Simulation summary

Q: What does r2SCAN+rVV10 give for a surface O atom (bonded to 3 Ir, and to Hf of the adsorbate; 0.2 Å above the adsorbate-free surface's top heavy atom) beside intact adsorbed HfCp(NMe2)3 on O-covered Ir(111) (0.25 ML, fcc sites, 2×2) (coverage 0.98 × 10¹⁴ cm⁻²)?
A: The shortest bond length O-Ir is 2.13 Å, the longest bond length O-Ir is 2.17 Å and the bond length O-Hf (to the adsorbate) is 2.25 Å.